Simulation summary

* bare InP(110), Xe atom (no bond to the surface) of reacted XeF2 (split into Xe (with no bond to the surface), F (on P) and F (on In)), coverage 0.68 per nm²: r2SCAN ΔSCF on r2SCAN+rVV10 geometries (remark: its lab check passed, but had no case like this; other products may be lower) core-level Xe 3d5/2 binding energy (from the vacuum level of the adsorbate-free surface, calibrated to one measured line) 675.34 eV
* clean (110)-oriented NiAl surface, Cl atom (bonded to W, and to Al of the surface; one of 4 alike) of intact adsorbed WCl5, at a coverage of 1.08/nm²: r2SCAN+rVV10 bond length Cl-W 2.46 Å, bond length Cl-Al (to the surface) 2.32 Å, height above the adsorbate-free surface's top heavy atom 2.5 Å
* thermal ALD of Rh on Rh(111) from [RhCl(CO)2]2, then NH3, then H2, doses: 10 Pa for 2 s then 100 Pa for 10 s then 100 Pa for 10 s, with 5 s purges: a mean-field microkinetic model on r2SCAN+rVV10//rev-vdW-DF2 (worse than guessing on published processes) (remark: this model missed its lab check; the model has no sink for the precursor's carbon, so any that stays limits growth; the slab's lower magnetic state isn't used; self-limited growth) net Rh growth per cycle (200 °C) 3.8 atoms/nm², net Rh growth per cycle (300 °C) 5.0 atoms/nm²
* a-Ta$_{2}$O$_{5}$ with a surface OH coverage of 4.7 per nm², reaction [C2H5O]* + MoO2Cl2 → Cl* + [C2H5O]MoO2Cl at a full inhibitor layer of ethanol (bound by EtOH + OH* → C2H5O* + H2O; 4.7 per nm²), 1.27 nm² supercell: r2SCAN+rVV10 (remark: not checked against measurements; from a constrained structure, not a true saddle; one patch of a glass that a learned potential made; the products lie above the transition state; the slab has a lower form) transition-state energy (relative to the separated reactants) -0.60 eV
* In$_{0.5}$Ga$_{0.5}$P grown pseudomorphically on GaAs(001), Ga atom (bonded to 4 P at 2.39 Å; 7.8 Å into the In0.5Ga0.5P from the interface) in a stack: HSE06 ΔSCF (remark: atoms' shifts narrowly missed their lab check; one small model of the interface; the alloy is an ordered stand-in; includes this model's interface dipole) core-level Ga 2p binding-energy shift (relative to the mean line inside the GaAs) 0.18 eV
* ZrC (zirconium carbide) (Fm$\bar{3}$m), $\mathrm{Ru_{i}}$ migration: HSE06 on r2SCAN geometries (remark: not checked against measurements; a hybrid on so coarse a k-mesh is unreliable in a metal) migration barrier (in all three dimensions) 0.93 eV
* gaseous VOF3 in the saturated vapor over solid VOF3, layered solid with P21/c symmetry and 4 formula units per primitive unit cell: rev-vdW-DF2 (remark: this method missed its lab check on differences between like compounds; melting and decomposition are ignored; the volume may be wrong, to judge by measurements; this functional's sublimation energies depend on the pseudopotentials) mole fraction (at the temperature where the vapor pressure is 1 Torr) 1
* aqueous oxidation of the Si-H bond of Si(AsH2)(SiH3)(OH)-H (a cluster model of silicon with arsenic) by peracetic acid, one-step oxidation pathway at c$_{etchant}$ = 1 M, model with 3 additional explicit H₂O: ωB97M-V/C-PCM//B3LYP-D4 (remark: this method missed its lab check; the change with temperature is unreliable) log10 of the Eyring rate per bond in s⁻¹ (80 °C, 1 mol/L of etchant) -7.5
* am-InGaZnO$_{4}$, H atom (neighbours In at 1.92 Å (which has 5 O), In at 1.98 Å (5 O); nearest O at 2.56 and 2.62 Å) at an O vacancy holding one H (charge +1; as H on metal; the missing O was bonded to 3 In and 1 Ga; nearest metals In at 2.2 Å, Ga at 2.3 Å, In at 2.3 Å, In at 2.7 Å and Ga at 3.6 Å): HSE06 on r2SCAN geometries (remark: such values missed their lab check, which had only other elements; a learned potential made the glass) quadrupole coupling C_Q of ²H 0.054 MHz, field-gradient asymmetry η 0.23
* gas-phase SiH$_{2}$(NH$_{2}$)$_{2}$ fragmenting into SiH(NH$_{2}$)$_{2}$ and atomic hydrogen: ωB97M-V//ωB97X-D3(BJ) (remark: not checked against measurements) bond dissociation energy at 0 K 3.99 eV
* α-cristobalite SiO2(101) with 4.9 Si-CH3 per nm², C atom (in C2H6N; bonded to 3 H and N; 4.6 Å above the adsorbate-free surface's top heavy atom; one of 2 alike) of reacted Sn(NMe2)4 (split into C7H21N3Sn (with CH3 from the slab, with no bond to the surface) and C2H6N (on Si)), coverage 0.61 per nm²: r2SCAN+rVV10 (remark: other products may be lower) shortest bond length C-H 1.09 Å, longest bond length C-H 1.10 Å, bond length C-N 1.46 Å
* AlFI⁻ + F dissociation channel of electron attachment to an isolated AlF$_{2}$I molecule: CCSD(T)//ωB97X-D3(BJ) (remark: not checked against measurements) thermochemical threshold energy at 0 K 4.18 eV
* amorphous HfO2 with 6.7 OH per nm², RuO4 adsorbed, 1.19 nm² cell, gas at 10 Pa: transition-state theory on rev-vdW-DF2//r2SCAN+rVV10 (remark: not checked against measurements; a structure isn't fully relaxed; one patch of a glass that a learned potential made) log10 of the equilibrium fractional coverage by the intact molecule, ignoring reactions (250 °C) -6.3
* Dy-doped rutile TiO$_{2}$ with 2 Dy replacing Ti and 1 O vacancy per 16 formula units, lowest-energy config. found, stress = 0, SG P1, ideal rutile axes, a ≤ b: DFT-LDA (remark: not checked against measurements; the rutile cell is partly reconstructed; the rutile cell can't hold a distortion that may lower it; the cell is polar, so this may be a frozen ferroelectric's response; undoped rutile TiO2 comes out much too soft; includes local shifts around the defects) ionic polarization from formal charges 10.1 μC/cm²
* wet-etch reaction in which aqueous OH⁻ breaks the Si-Si bond of silicon modeled as a Si(SiH$_{3}$)$_{2}$(OH)-SiH$_{3}$ cluster, 1 further explicit water, etchant at 1 mol/L, associative path: r2SCAN-D4/SMD//B3LYP-D4 (remark: this method missed its lab check; the change with temperature is unreliable; with so few waters the separated reactants lie too high, so the etchant seems too reactive) log10 of the Eyring rate per bond in s⁻¹ (80 °C, 1 mol/L of etchant) 3.4
* gas-phase reaction V(OMe)4 → V(OMe)3 + OMe: PBE0-D3(BJ) V-O distance to the leaving ligand in the reactant 1.772 Å, total Wiberg-Mayer bond order to the leaving ligand 0.93, relaxed force constant of the bond that breaks 389 N/m, Bader charge on the leaving ligand in the reactant -0.54 e, electronic dissociation energy to unrelaxed fragments 390 kJ/mol
* adsorbed CH$_{3}$NCCH$_{2}$ on the Si-terminated (011) facet of IrSi (axes chosen so that b < a < c): detailed balance with unit sticking on r2SCAN+rVV10//rev-vdW-DF2 (remark: the same calculation in rev-vdW-DF2 missed its lab check on binding energies) log10 of the desorption rate constant in s⁻¹ (200 °C) -12.9, log10 of the desorption rate constant in s⁻¹ (300 °C) -7.3, log10 of the desorption rate constant in s⁻¹ (400 °C) -3.5
* Ta single atom on pristine GaSe monolayer, free-standing, at the transition state for crossing the sheet: r2SCAN+rVV10 (remark: the highest hop lies on one face, not in the crossing) distance from the sheet's mid-plane 4.27 Å, Bader charge of Ta 0.56 e, Hirshfeld moment of Ta 3.62 μB, net spin moment 5 μB, shortest Ta-Se distance 2.59 Å, deformation energy of the sheet 0.32 eV
* GaP (gallium phosphide) (F$\bar{4}$3m), intrinsic stacking fault on (111), 10×10²⁰ e⁻/cm³ in the conduction band: PBEsol on r2SCAN geometries (remark: not checked against measurements) fault energy 24.9 mJ/m²
* Si(100)-(2×1), with one OH and one H on each dimer, and every OH on the same side of the row, C atom (bonded to H, O and 2 C) of intact adsorbed AlMe2(OiPr), coverage 0.85 per nm²: r2SCAN ΔSCF on r2SCAN+rVV10 geometries (remark: not checked against measurements) core-level C 1s binding-energy shift (relative to C bonded to H, O and 2 C in gaseous AlMe2(OiPr)) -1.45 eV, initial-state part of the C 1s shift (relative to C bonded to H, O and 2 C in gaseous AlMe2(OiPr)) -0.14 eV, final-state (screening) part of the C 1s shift (relative to C bonded to H, O and 2 C in gaseous AlMe2(OiPr)) -1.31 eV
* amorphous In-Ga-Zn oxide (In:Ga:Zn = 2:3:1), O atom (bonded to 2 Ga and 1 Zn; 3.98 Å from the defect) at interstitial H (charge +1; as a hydroxyl; nearest metals Ga at 2.6 Å, Zn at 2.6 Å, Ga at 2.6 Å, Ga at 2.9 Å and Ga at 3.3 Å): LAK on r2SCAN geometries (remark: such values missed their lab check; a learned potential made the glass) quadrupole coupling C_Q of ¹⁷O -4.05 MHz
* clean Si(001)-2×1, with its top layer of Sb, reaction In (adatom) + Sb (top layer) → In (top layer) + Sb (adatom) (an adatom's exchange into the top layer), 2.36 nm² cell: r2SCAN+rVV10 (remark: not checked against measurements; its electronic state is in doubt) reaction energy 1.03 eV, reaction energy (to the product, at the best site found) 0.58 eV
* the gas-phase ion-pair formation e⁻ + SeCl(NCO) → Se(NCO)⁺ + Cl⁻ + e⁻: B2GP-PLYP-D3(BJ)//ωB97X-D3(BJ) (remark: not checked against measurements) thermochemical threshold energy at 0 K 7.90 eV
* freestanding (100)-oriented nonpolar Pbcn ZrO$_{2}$ thin film with a thickness of 6 cation layers, indexed using lattice constants 5.0 × 5.6 × 5.2 Å, uncoated, variable-cell relaxation in plane, as-cut area basis: LDA on r2SCAN+rVV10 geometries (remark: not checked against measurements; the Pbcn crystal isn't quite a minimum; the film left that phase as it relaxed, and what it became depends on the search) excess energy per surface area (mean of both faces, relative to the crystal) 1.370 J/m², energy relative to the bulk monoclinic (P21/c) phase 612.9 meV per cation, magnitude of the difference between its faces' vacuum levels 0.26 eV